Computed values

PBEsol gives Hg1 S5 Zn4 [I$\bar{4}$] (+1.6% biaxial (001) strain at constant perpendicular cell length) (remark: doubtful) a static dielectric constant of 11.3.